Simulation summary

With BEEF-vdW on rev-vdW-DF2 geometries, we obtain for an ordered monolayer of the thiol C8H18S (R-SH → RS* + H*, R = octyl, H* on a surface anion) on bare RuO2(110) (5.1 molecules per nm², 2 per cell) (remark: not checked against measurements; r2SCAN+rVV10's magnetism here may be an artefact) a work function Φ of the uncoated substrate of 5.78 eV.
With optB88-vdW on rev-vdW-DF2 geometries, we obtain for an ordered monolayer of the phosphonic acid C18H39O3P (R-PO(OH)2 → RPO3* + H2, R = octadecyl) on pristine (111) facet of Al (packing density 4.84 molecules/nm², 1 per supercell) (remark: not checked against measurements; noisy by about 0.05 eV) a work function Φ of the uncoated substrate of 4.26 eV.